First-principles data

Crystal	Case	Theory	Remark	Quadrupole coupling C_Q of ¹⁷O [MHz]
a-InGaZnO₄ at a low density of 5.53 g/cm³	O atom (bonded to 1 In, 1 Ga and 1 Zn at 1.84 to 2.04 Å), defect-free quenched configuration #7	LAK on r²SCAN geometries	such values missed their lab check; a learned potential made the glass	5.20